DFT results

RPBE on r2SCAN geometries run on TaSi2 (P6_222), solute Be atoms, rich limits set by the pure elements or spontaneous vacancies, ignoring other compounds (remark: the same calculation in r2SCAN missed its lab check) finished: Ta-rich equilibrium activation enthalpy of diffusion via V_Si, with its most stable site as the zero of energy = 2.09 eV, Si-rich equilibrium activation enthalpy of diffusion via V_Si, with its most stable site as the zero of energy = 2.76 eV